With r²SCAN, we obtain for V_O + 2 H near the a-SiO2/a-InGaZnO4 interface (depth in a-InGaZnO4 = 0.8 Å, relative to interface 1) (remark: one site in one model; shallow levels aren't counted; the passivant doesn't stay bonded at the defect; includes a wider rearrangement of the stack; its depth differs with its charge) a q for E_VBM ≤ E_F ≤ E_CBM in a-InGaZnO4 of 4 e.